Computed values

LAK on r²SCAN geometries gives an O atom (bonded to 2 In and 1 Zn; 3.28 Å from the defect) at an O vacancy (charge 0; the missing O was bonded to 2 In and 1 Ga; nearest metals Ga at 1.4 Å, In at 1.7 Å, In at 2.3 Å, Ga at 3.3 Å and Zn at 3.8 Å) in low-density amorphous InGaZnO4 (4.75 g/cm³) (remark: such values missed their lab check; a learned potential made the glass) a quadrupole coupling C_Q of ¹⁷O of 5.15 MHz.